Calculated properties

Calculations on La2YIr (Pnma) with r2SCAN yield an enthalpy of formation of -0.54 eV per atom.
With r2SCAN, we obtain for Sr2InRuO6 (R-3) a cell volume per atom of 13.0 Å3/atom.
Calculations on CaBe2As2 (P-3m1) with r2SCAN yield a cell volume per atom of 17.6 Å3/atom.
With a fit to the RPA's screening (on r²SCAN's bands), we obtain for Li3Ca2PN4 (P21/m) a range-separation parameter μ of 1.36 Å⁻¹.
Calculations on HfTa5O8(PO4)2(P2O7)F3 (P-1) with r²SCAN+rVV10 yield a cell volume per atom of 14.5 Å3/atom.
With r2SCAN, we obtain for Ni6Ge6P (Pmn21) an enthalpy of formation of -0.24 eV per atom.
With r2SCAN, we obtain for TiGaGe (P4/nmm) a theoretical density of 6.28 g/cm³, an energy above the convex hull of competing phases of 66 meV per atom, an atomization energy per atom of 4.21 eV per atom and a density of states at the Fermi level of 0.49 per eV per atom.
With r²SCANh, we obtain for CuVO4 (C2/c) an enthalpy of formation of -1.58 eV per atom.
With HSE06, we obtain for ZnAlNS (Pca21) a theoretical smallest direct gap of 3.99 eV.
Calculations on the (100) surface of Rh (Fm-3m) with r2SCAN yield a γ_surf of 2.66 J/m².
With r²SCAN+U, we obtain for Co3O4(OH)2 (Pnma) a theoretical density of 5.38 g/cm³ and an energy above the convex hull of competing phases of 50 meV per atom.
With r2SCAN, we obtain for Ba2TaSbO6 (R3) a theoretical band gap Eg of 2.75 eV.
With r2SCAN, we obtain for BaPt2In2 (I4/mmm) a theoretical density of 10.36 g/cm³, an energy above the convex hull of competing phases of 1 meV per atom, an atomization energy per atom of 4.43 eV per atom and a density of states at the Fermi level of 0.56 per eV per atom.
Calculations on Y7AlGeSi7O28 (P1) with PBE0 yield a magnetic moment per atom of 0.00 Bohr magnetons per atom.
Calculations on InHF2 (Pnma) with G0W0 from r²SCAN yield a theoretical QP gap at the G0W0 level of 4.70 eV.
With r²SCAN+rVV10, we obtain for Sr4SiP4 (P-43n) an enthalpy of formation of -1.23 eV per atom.